Computed values

r2SCANh run on BaGe2S3Se2 (C2, no. 5) finished: ΔHf = -0.9 eV/atom